CdO in Cmc2₁ / DFT (r2SCAN) / calculated band gap: 0.2 eV [lab value: CdO (Fm-3m): optical gap 2.3 eV (undoped)]